Simulation summary

| Compound | Symmetry | System | Theory | Remark | Result |
|---|---|---|---|---|---|
| decomposition of adsorbed CH3NH to adsorbed CH3 and adsorbed NH on Co/Si-terminated CoSi2(110) | - | - | harmonic transition-state theory on r2SCAN+rVV10//rev-vdW-DF2 | the same calculation in rev-vdW-DF2 missed its lab check on barriers | 200 °C forward rate constant, log10(k/s⁻¹) -9.4; 300 °C forward rate constant, log10(k/s⁻¹) -5.4; 400 °C forward rate constant, log10(k/s⁻¹) -2.6; log10 of the backward rate constant in site⁻¹ s⁻¹ at 300 °C and unit coverages -9.5 |
| H-occupied O vacancy in amorphous Ga-Zn oxide with Ga:Zn = 5:1 | - | Ga–H–Ga bridge in charge state 0, bonds of 1.71 and 1.78 Å, min. H···O separation 2.44 Å | r2SCAN | a learned potential made the glass | QB(H) -0.39 e |
| polar orthorhombic (Pca21) ZrO2 with Al on 6.25% of the cation sites, compensating vacancies on 1.56% of the O sites and uncompensated vacancies on 3.12% of the O sites | - | stress-free, one quasi-random Zr30Al2O61 cell, uniform polarization reversal with oxygen crossing the cation planes, through Pbcm | r2SCAN+rVV10 | this method missed its lab check; real films switch at far lower fields | intrinsic coercive field from max. dE/dP along the path, forward switching 16.5 MV/cm; intrinsic coercive field from the maximum slope of the switching path, backward 12.3 MV/cm |
| amorphous SiBCN with 8% H (modelled as Si28B24N54C8H10) | - | reaction Si-C + HF → Si-F + H-C of one molecule with one Si-C bond, at one 1.96 Å bond picked as typical, with the attacked Si bonded to 3 N and 1 C, and the leaving C to 1 B and 3 Si at angles of 80°, 108° and 134° to the bond, before the molecule comes | r2SCAN+rVV10 | the glass is a bond-switching model | q_Bader(attacked Si) 2.97 e; Bader charge q(C) of the leaving atom -2.66 e |
| a-InGaZnO4 (cooling rate 3 K/ps) | - | In atom (neighbours O at 2.05, 2.09, 2.12, 2.21, 2.40 and 2.42 Å; nearest metal Zn at 3.12 Å; 3.22 Å from the defect) at interstitial H (charge 0; as H on metal; nearest metals Zn at 1.8 Å, Ga at 2.2 Å, Zn at 2.4 Å, Zn at 2.6 Å and Ga at 2.7 Å) | LAK on r2SCAN geometries | a learned potential made the glass; this form is never the stable one in HSE06 | integrated s spin density within the atom's PAW sphere -0.002 electrons; l = 1 projected spin population in the atom's PAW augmentation sphere -0.002 electrons; d-orbital spin population in the atom's PAW sphere 0.000 electrons |
| a-InGaZnO (In:Ga:Zn = 2:1:2) | - | O atom (bonded to 1 In, 1 Ga and 1 Zn at 1.84 to 2.17 Å), no defects, quench #1 | HSE06 on r2SCAN geometries | such values missed their lab check; a learned potential made the glass | ¹⁷O NMR quadrupolar coupling parameter C_Q 3.66 MHz |
| adsorbed MoBr on Mo(110) | - | - | rev-vdW-DF2 | this method missed its lab check; some starts fell apart, so it may be short-lived | energy of formation from Mo(s), HBr(g) and H2(g) -0.94 eV |
| bare W(110) vs. a-HfO2 (6.7 OH/nm²) | - | initial uptake of tetrakis(dimethylamido)hafnium after the inhibitor C6H6 (100 Pa; a full layer wherever it stays), precursor pressure of 10 Pa | transition-state theory on r2SCAN+rVV10 (no better than guessing on published processes) | this method missed its lab check on sticking probabilities; first steps on ideal surfaces, not a film's selectivity; one patch of a glass that a learned potential made; this approach missed its lab check on selectivity; uptake on W(110) is rough | base-10 logarithm of the uptake rate on W(110) relative to HfO2 at 150 °C -17.6; base-10 logarithm of the uptake rate on W(110) relative to HfO2 at 250 °C -16.3; base-10 logarithm of the uptake rate on W(110) relative to HfO2 at 350 °C -15.4 |
| gaseous AsHCl2 | - | name: dichloroarsine | ωB97M-V//ωB97X-D3(BJ) | - | ΔE for cation relaxation from the neutral equilibrium structure -0.38 eV |
| short-circuited Ir(111)/Hf0.5Zr0.5O2(111)/Ir(111) capacitor with the film in the ferroelectric Pca2_1 phase | - | 4 cation planes thick, ordered alloy, fcc Ir strained to fit the film, abrupt single-domain model, polarization counted from cubic fluorite, at the interface that the polarization points away from | r2SCAN+rVV10 | not checked against measurements | distance between the film's outermost cation plane and the first electrode plane 2.95 Å; Δz_buckling (first electrode layer) 0.16 Å; total Bader charge in the interface-side half of the electrode slab 0.75 e/nm²; average Bader charge per O atom in the film's outermost O layer -1.21 e; max. height of film O above the film's terminating cation layer 1.02 Å |
| isolated In atom on a suspended pristine 1T-HfSe2 monolayer | - | at the relaxed adatom position | r2SCAN+rVV10 | - | net atomic charge of In from Bader analysis 0.70 e; closest In–Se distance 2.96 Å |
| CaCu2P2 | I4/mmm | r2SCAN structure | r2SCAN + Boltzmann transport with a constant relaxation time | this method missed its lab check on Hall coefficients for a constant mean free path; the mean Hall coefficient's sign depends on the scattering that is assumed | ordinary Hall coefficient for B ∥ a and ωcτ ≪ 1 at 295 K (RH < 0 for electrons) 11.3 ×10⁻¹⁰ m³/C; ordinary Hall coefficient R0 in the low-field limit (T = 295 K, H ∥ c, negative for electrons) -4.79 ×10⁻¹⁰ m³/C; orientationally averaged weak-field ordinary Hall coefficient at 295 K 5.97 ×10⁻¹⁰ m³/C |
| clean Ir(111) | - | surface Ir atom (bonded to 9 Ir, and to Si of the adsorbate; 0.1 Å above the adsorbate-free surface's top heavy atom; one of 2 alike) beside intact adsorbed SiF2, 0.98 nm⁻² coverage | r2SCAN ΔSCF on r2SCAN+rVV10 geometries | its lab check passed, but had no case like this | Ir 4f7/2 binding energy (referenced to the Fermi level, calibrated to one measured line) 60.39 eV; Ir 4f7/2 CLS relative to the substrate component -0.41 eV; initial-state contribution to the substrate-referenced iridium 4f7/2 binding-energy shift -0.55 eV; final-state contribution to the Ir 4f7/2 core-level shift relative to the substrate peak 0.14 eV |
| addition reaction MoO2Br2 + BCl3 → MoO(BCl2O)Br2Cl in the gas phase | - | - | ωB97X-D3(BJ) | - | Hirshfeld charge q_Mo in reactant 1 0.83 e; R_B–Cl (reacting bond in reactant 2) 1.74 Å; Mayer bond order of the reacting B-Cl bond in the second reactant 1.33; Hirshfeld (stockholder) charge of boron in the second reactant 0.16 e |
| H-transfer step from adsorbed AlH3Br to the W(110) surface, AlH3Br* → AlH2Br* + H* | - | - | optB88-vdW//rev-vdW-DF2 | the same calculation in rev-vdW-DF2 missed its lab check | activation barrier relative to the adsorbed reactant 0.06 eV |
| CCHCHCHCHC on Si-terminated Mo5Si3(110) | - | - | rev-vdW-DF2 | - | total net Bader charge summed over the adsorbate atoms -3.28 e; ΔΦ_ads at an area of 1.01 nm² per adsorbate -0.25 eV; ω_max of the adsorbate (harmonic) 3066 cm^-1 |